Computed values

According to PBE0-D3(BJ)/SMD//B3LYP-D4, the aqueous cleavage of the Si-N bond of Si(CH3)2(NH2)-NHSiH3 (a cluster model of SiCN) by acid hydrolysis with H3O⁺ (3 further explicit waters, etchant at 1 mol/L, associative path) (remark: this method missed its lab check) has a Gibbs energy ΔG of the post-reactive complex relative to the reactants at infinite separation (25 °C) of -60.2 kJ/mol.

According to PBE0-D3(BJ)/SMD//B3LYP-D4, the aqueous cleavage of the Si-B bond of Si(OH)3-BH3⁻ (a cluster model of boron-doped silicon) by water (3 additional explicit water molecules, pure water, direct pathway without an adduct) (remark: this method missed its lab check) has a Gibbs energy ΔG of the post-reactive complex relative to the reactants at infinite separation (25 °C) of -83.9 kJ/mol.

At the LC-ωPBE-D3(BJ)/SMD//B3LYP-D4 level, Si–Ge bond cleavage in SiH(GeH3)F-GeH3 (a cluster model of SiGe) by F⁻ in aqueous solution (microsolvated by 3 extra waters, 1 mol/L etchant, associative route) (remark: this method missed its lab check) shows a Gibbs energy ΔG of the post-reactive complex relative to the reactants at infinite separation (25 °C) of -69.7 kJ/mol.

At the ωB97M-V/C-PCM//B3LYP-D4 level, H2O2-mediated Al–O bond scission in the Al2O3 model cluster Al(OH)F(H2O)-OAl(OH)2(H2O) in water without cleavage of the etchant's O–O bond (with 3 extra explicit water molecules and 1 M etchant, route where the new group first attaches to the metal) (remark: this method missed its lab check; includes the metal's uptake of water; the metal may hold too few waters; forms with a further bridge, which can be much lower, were left out) shows a Gibbs energy ΔG of the post-reactive complex relative to the reactants at infinite separation (25 °C) of 10.8 kJ/mol.

At the ωB97M-V/SMD//B3LYP-D4 level, Si–N bond cleavage in the silicon nitride cluster model Si(NHSiH3)3-NH2 by HF with H3PO4 in aqueous solution (3 additional explicit water molecules, 1 M preassociated etchant, associative pathway) (remark: this method missed its lab check) shows a Gibbs energy ΔG of the post-reactive complex relative to the reactants at infinite separation (25 °C) of -79.2 kJ/mol.

According to PBE0-D3(BJ)/SMD//B3LYP-D4, the Zn-O bond-breaking step in the etching of In, Ga, Zn or Sn oxide (e.g. IGZO or ITO, modeled by the Zn(OH)(H2O)2-OSn(OH)3 cluster) by aqueous HF2⁻ (with 3 extra explicit water molecules and 1 M etchant, route where the new group first attaches to the metal) (remark: this method missed its lab check; includes the metal's uptake of water; the metal may hold too few waters; forms with a further bridge, which can be much lower, were left out) has a Gibbs energy ΔG of the post-reactive complex relative to the reactants at infinite separation (25 °C) of -83.7 kJ/mol.

According to PBE0-D3(BJ)/SMD//B3LYP-D4, Si–Si scission in Si(SiH3)2(OH)-SiH3 (Si cluster model) by HO2⁻ in water without O–O scission (microsolvated by 3 extra waters, 1 mol/L etchant, associative route) (remark: this method missed its lab check) has a Gibbs energy ΔG of the post-reactive complex relative to the reactants at infinite separation (25 °C) of -62.3 kJ/mol.

According to r2SCAN-D4/SMD//B3LYP-D4, In-O bond breaking by HF2⁻(aq) in In2O3 modeled as an In(OH)2(H2O)-OIn(OH)2(H2O) cluster (with 3 extra explicit water molecules and 1 M etchant, route where the new group first attaches to the metal) (remark: this method missed its lab check; includes the metal's uptake of water; the metal may hold too few waters; forms with a further bridge, which can be much lower, were left out) has a Gibbs energy ΔG of the post-reactive complex relative to the reactants at infinite separation (25 °C) of -64.9 kJ/mol.

At the r2SCAN-D4/SMD//B3LYP-D4 level, the aqueous cleavage of the Zn-O bond of Zn(OH)(H2O)2-OZn(OH)(H2O)2 (a cluster model of an oxide of In, Ga, Zn or Sn, such as IGZO or ITO) by oxalic acid (with 3 extra explicit water molecules and 1 M etchant, route where the new group first attaches to the metal) (remark: this method missed its lab check; includes the metal's uptake of water; the metal may hold too few waters; forms with a further bridge, which can be much lower, were left out) shows a Gibbs energy ΔG of the post-reactive complex relative to the reactants at infinite separation (25 °C) of -99.4 kJ/mol.

At the LC-ωPBE-D3(BJ)/SMD//B3LYP-D4 level, Al–Sb bond cleavage in Al(OH)2(H2O)-SbH2 (a cluster model of AlSb) by H3PO4 in aqueous solution (with 3 extra explicit water molecules and 1 M etchant, route where the new group first attaches to the metal) (remark: this method missed its lab check; includes the metal's uptake of water; the metal may hold too few waters) shows a Gibbs energy ΔG of the post-reactive complex relative to the reactants at infinite separation (25 °C) of -106.4 kJ/mol.

According to ωB97M-V/SMD//B3LYP-D4, H2SO4-assisted hydrolysis of the Si–O bond in Si(CH3)(OH)2-OSiH3 (a low-k organosilicate cluster model) in aqueous solution (3 additional explicit water molecules, 1 M preassociated etchant, associative pathway) (remark: this method missed its lab check) has a Gibbs energy ΔG of the post-reactive complex relative to the reactants at infinite separation (25 °C) of 30.3 kJ/mol.

According to ωB97M-V/SMD//B3LYP-D4, Sc-N bond breaking by HF2⁻(aq) in ScN modeled as a Sc(OH)2(H2O)-NHSc(OH)2(H2O) cluster (with 3 extra explicit water molecules and 1 M etchant, route where the new group first attaches to the metal) (remark: this method missed its lab check; includes the metal's uptake of water; the metal may hold too few waters; forms with a further bridge, which can be much lower, were left out) has a Gibbs energy ΔG of the post-reactive complex relative to the reactants at infinite separation (25 °C) of -158.0 kJ/mol.

According to PBE0-D3(BJ)/SMD//B3LYP-D4, Ge-Si bond breaking by OH⁻(aq) in SiGe modeled as a GeH(SiH3)(OH)-SiH3 cluster (microsolvated by 3 extra waters, 1 mol/L etchant, associative route) (remark: this method missed its lab check) has a Gibbs energy ΔG of the post-reactive complex relative to the reactants at infinite separation (25 °C) of 8.4 kJ/mol.

According to PBE0-D3(BJ)/SMD//B3LYP-D4, the aqueous cleavage of the Si-N bond of Si(NH2)3-NHSiH3 (a cluster model of silicon nitride) by H2F3⁻ (3 further explicit waters, etchant at 1 mol/L, associative path) (remark: this method missed its lab check) has a Gibbs energy ΔG of the post-reactive complex relative to the reactants at infinite separation (25 °C) of -67.2 kJ/mol.

According to LC-ωPBE-D3(BJ)/SMD//B3LYP-D4, the reaction in which HF2⁻ cleaves the Zr–N bond of ZrF3-NHZr(OH)3, a model fragment of an oxidised zirconium nitride surface, in an aqueous medium (with 3 extra explicit water molecules and 1 M etchant, route where the new group first attaches to the metal) (remark: this method missed its lab check; includes the metal's uptake of water; the metal may hold too few waters; forms with a further bridge, which can be much lower, were left out) has a Gibbs energy ΔG of the post-reactive complex relative to the reactants at infinite separation (25 °C) of -304.3 kJ/mol.

According to ωB97M-V/SMD//B3LYP-D4, the splitting of SiH2(OH)-Si(GeH3)3 (a cluster standing in for SiGe) at its Si-Si bond by HF in water (microsolvated by 3 extra waters, 1 mol/L etchant, associative route) (remark: this method missed its lab check) has a Gibbs energy ΔG of the post-reactive complex relative to the reactants at infinite separation (25 °C) of -88.3 kJ/mol.

At the ωB97M-V/C-PCM//B3LYP-D4 level, Si–O bond cleavage in Si(OSiH3)3-OH (a cluster model of SiO2) by H3PO4 in aqueous solution (microsolvated by 3 extra waters, 1 mol/L etchant, associative route) (remark: this method missed its lab check) shows a Gibbs energy ΔG of the post-reactive complex relative to the reactants at infinite separation (25 °C) of 11.9 kJ/mol.

According to ωB97M-V/SMD//B3LYP-D4, the Si–N scission of a water-solvated silicon nitride cluster (Si(NHSiH3)2F-NHSiH3) by HF in combination with the H3O⁺ cation (3 additional explicit water molecules, 1 M preassociated etchant, associative pathway) (remark: this method missed its lab check) has a Gibbs energy ΔG of the post-reactive complex relative to the reactants at infinite separation (25 °C) of -76.9 kJ/mol.

According to LC-ωPBE-D3(BJ)/SMD//B3LYP-D4, aqueous Si–N bond cleavage in SiF3-NHSiH3 (Si3N4 cluster model) by H2O with the assistance of NH3 (microsolvated by 3 extra waters, 1 mol/L etchant, associative route) (remark: this method missed its lab check) has a Gibbs energy ΔG of the post-reactive complex relative to the reactants at infinite separation (25 °C) of -64.6 kJ/mol.

According to PBE0-D3(BJ)/SMD//B3LYP-D4, Si–Si bond rupture on H₂O attack in aqueous medium (silicon represented by the cluster Si(OH)3–SiH3) (associative mechanism, in pure water, 3 extra water molecules treated explicitly) (remark: this method missed its lab check) has a Gibbs energy ΔG of the post-reactive complex relative to the reactants at infinite separation (25 °C) of -85.1 kJ/mol.

At the ωB97M-V/C-PCM//B3LYP-D4 level, the Si(OH)-Si + HF2⁻ reaction in water (Si-Si dimer bond cleavage, H-capped nine-atom Si(100) cage model of silicon) (microsolvated by 3 extra waters, 1 mol/L etchant, associative route) (remark: this method missed its lab check) shows a Gibbs energy ΔG of the post-reactive complex relative to the reactants at infinite separation (25 °C) of -70.5 kJ/mol.

At the ωB97M-V/C-PCM//B3LYP-D4 level, the aqueous cleavage of the Ge-O bond of GeH3-OH by H3PO4 (3 further explicit waters, etchant at 1 mol/L, associative path) (remark: this method missed its lab check; a structure keeps a stray imaginary mode) shows a Gibbs energy ΔG of the post-reactive complex relative to the reactants at infinite separation (25 °C) of -4.8 kJ/mol.

At the LC-ωPBE-D3(BJ)/SMD//B3LYP-D4 level, the Si-N bond-breaking reaction in wet etching of silicon nitride by aqueous F⁻ (cluster model Si(NH2)3-NHSi(NH2)3) (microsolvated by 3 extra waters, 1 mol/L etchant, associative route) (remark: this method missed its lab check) shows a Gibbs energy ΔG of the post-reactive complex relative to the reactants at infinite separation (25 °C) of 54.8 kJ/mol.

At the LC-ωPBE-D3(BJ)/SMD//B3LYP-D4 level, the wet-etch step in which aqueous OH⁻ cleaves the Ge-H bond of the Ge cluster model Ge(GeH3)(OH)2-H (microsolvated by 3 extra waters, 1 mol/L etchant, associative route) (remark: this method missed its lab check) shows a Gibbs energy ΔG of the post-reactive complex relative to the reactants at infinite separation (25 °C) of 0.1 kJ/mol.

At the r2SCAN-D4/SMD//B3LYP-D4 level, the aqueous cleavage of the Si-Si bond of SiH3-SiH3 (a cluster model of silicon) by water (helped by NH3) (3 further explicit waters, etchant at 1 mol/L, associative path) (remark: this method missed its lab check) shows a Gibbs energy ΔG of the post-reactive complex relative to the reactants at infinite separation (25 °C) of -52.3 kJ/mol.

At the r2SCAN-D4/SMD//B3LYP-D4 level, the aqueous cleavage of the In-N bond of In(OH)2(H2O)-NHIn(OH)2(H2O) (a cluster model of InN) by H3PO4 (3 further explicit waters, etchant at 1 mol/L, a path on which the metal first binds the new group) (remark: this method missed its lab check; includes the metal's uptake of water; the metal may hold too few waters; forms with a further bridge, which can be much lower, were left out) shows a Gibbs energy ΔG of the post-reactive complex relative to the reactants at infinite separation (25 °C) of -87.4 kJ/mol.

According to ωB97M-V/C-PCM//B3LYP-D4, Si–N bond cleavage in the silicon nitride cluster model Si(NH2)2(OH)-NHSiH3 by HF with H3PO4 in aqueous solution (3 additional explicit water molecules, 1 M preassociated etchant, associative pathway) (remark: this method missed its lab check) has a Gibbs energy ΔG of the post-reactive complex relative to the reactants at infinite separation (25 °C) of -107.6 kJ/mol.

According to DLPNO-CCSD(T)/CBS//B3LYP-D4 plus ωB97M-V/SMD solvation, the aqueous cleavage of the Si-Si bond of Si(OH)3-SiH3 (a cluster model of silicon) by F⁻ with NH4⁺ (3 further explicit waters, etchant at 1 mol/L, its parts already together, associative path) (remark: this method missed its lab check) has a Gibbs energy ΔG of the post-reactive complex relative to the reactants at infinite separation (25 °C) of -89.5 kJ/mol.

At the ωB97M-V/SMD//B3LYP-D4 level, the aqueous cleavage of the Si-Si bond of Si(OH)3-SiH3 (a cluster model of silicon) by F⁻ (6 further explicit waters, etchant at 1 mol/L, associative path) (remark: this method missed its lab check) shows a Gibbs energy ΔG of the post-reactive complex relative to the reactants at infinite separation (25 °C) of -98.5 kJ/mol.

At the r2SCAN-D4/SMD//B3LYP-D4 level, Ti–O bond cleavage in Ti(OH)3-OTi(OH)3 (a cluster model of TiO2) by HCl in aqueous solution (3 extra explicit H2O, [preassociated etchant] = 1 M, via initial coordination of the entering group to the metal) (remark: this method missed its lab check; includes the metal's uptake of water; the metal may hold too few waters; forms with a further bridge, which can be much lower, were left out) shows a Gibbs energy ΔG of the post-reactive complex relative to the reactants at infinite separation (25 °C) of 17.9 kJ/mol.

According to r2SCAN-D4/SMD//B3LYP-D4, HF-induced splitting of SiF3-OSi(OH)F2 (SiO2 model cluster) at its Si–O bond with H3O⁺ as co-reactant under aqueous conditions (3 additional explicit water molecules, 1 M preassociated etchant, associative pathway) (remark: this method missed its lab check) has a Gibbs energy ΔG of the post-reactive complex relative to the reactants at infinite separation (25 °C) of 31.3 kJ/mol.

At the ωB97M-V/C-PCM//B3LYP-D4 level, Ge–O bond cleavage in Ge(OGeH3)(OH)2-OGeH3 (a cluster model of GeO2) by HF in aqueous solution (microsolvated by 3 extra waters, 1 mol/L etchant, associative route) (remark: this method missed its lab check) shows a Gibbs energy ΔG of the post-reactive complex relative to the reactants at infinite separation (25 °C) of 13.9 kJ/mol.